According to rev-vdW-DF2, an ordered monolayer of the alcohol C8H18O (R-OH → RO* + ½ H2, R = octyl) on clean NiAl(110) surface (remark: not checked against measurements; a small difference, which magnifies errors) has a differential reaction energy per molecule from 3.46 to 4.33 molecules/nm² (negative = favorable) of -1.9 eV.
According to rev-vdW-DF2, an ordered monolayer of the carboxylic acid C19H38O2 (R-COOH → RCOO* + ½ H2, R = octadecyl) on bare RuAl(110) (remark: not checked against measurements; r2SCAN+rVV10's magnetism here may be an artefact; a small difference, which magnifies errors) has a differential reaction energy per molecule from 3.19 to 3.99 molecules/nm² (negative = favorable) of -3.2 eV and a differential reaction energy per molecule from 3.99 to 5.32 molecules/nm² (negative = favorable) of -2.8 eV.